When AcGaO3 (Pm-3m) (gap: HSE06, wavelength: 365, thickness: 500) is calculated with an independent-particle absorption spectrum (r2SCAN, shifted to HSE06's gap), the calculated absorption onset offset E_onset − Eg is 0.12 eV, the n at 365 nm is 2.12 and the birefringence Δn at 365 nm is 0.000. We ran an independent-particle absorption spectrum (r2SCAN, shifted to HSE06's gap) on NaSbTe2 (R-3m) and found that its calculated absorption onset offset E_onset − Eg is 0.33 eV, its birefringence Δn at 589 nm is 1.429 and its n at 589 nm is 5.17.